Computed values

With r²SCAN, we obtain for monoclinic sodium lithium tantalum oxide (Na2LiTaO4) (No. 8) an average distance between Li and its 6 nearest neighbours of 2.350 Å and an average distance between Na and its 6 nearest neighbours of 2.363 Å.

Calculations on monoclinic lithium cobalt tin oxide (Li2CoSnO4) (No. 10) with HSE06 yield an average distance between Li and its 6 nearest neighbours of 2.199 Å.

Calculations on Li2LuBiTe4 (P2/m) with r²SCAN yield an average distance between Li and its 6 nearest neighbours of 3.062 Å.

With r²SCAN, we obtain for NaLiMgCl4 (P2/m) an average distance between Li and its 6 nearest neighbours of 2.575 Å and an average distance between Na and its 6 nearest neighbours of 2.780 Å.